Calculated properties

P on C's site next to a vacancy of Si in 4H-SiC in P63mc was studied in DFT-r2SCAN (remark: P_C–v_Si can rearrange into a lower defect), where its trap level Et − Ev (2−/3−) equals 2.45 eV.
A Te vacancy defect in ordered MgTe₀.₈Se₀.₂ in P3m1 (site 1b at 1/3 2/3 0.82) was studied in r²SCAN+rVV10 with HSE06 band edges (remark: further charges may be stable), where its trap level Et − Ev (2+/0) equals 1.58 eV and its trap depth Ec − Et (2+/0) equals 1.13 eV.
S vacancy in Bi4In2S9 in P-3c1 (site 6f at 0.28 0 0.25) was studied in DFT-HSE06 (remark: further charges may be stable), where its trap level Et − Ev (2+/0) equals 1.07 eV and its trap depth Ec − Et (2+/0) equals 0.18 eV.
A La vacancy defect in orthorhombic TiLa₂O₅ (site 4c at 0.14 0.25 0.56) was studied in r²SCAN with HSE06 band edges (remark: further charges may be stable), where its trap level Et − Ev (−/3−) equals 1.55 eV and its trap depth Ec − Et (−/3−) equals 3.57 eV.